Computed values

GGA-PBEsol run on (110) RbScO2 surface (I-42d), film thickness 8.4 Å finished: calculated smallest direct gap = 2.755 eV
GW (G₀W₀@PBE) run on HfTi2SiO8 (Cmm2) finished: calculated smallest direct gap = 3.439 eV
HSE run on (110) BeZnS2 surface (I-42d), film thickness 7.2 Å finished: calculated smallest direct gap = 4.585 eV
GGA-PBEsol run on (100) FrRb4H5 surface (Immm), film thickness 8.5 Å finished: calculated smallest direct gap = 2.308 eV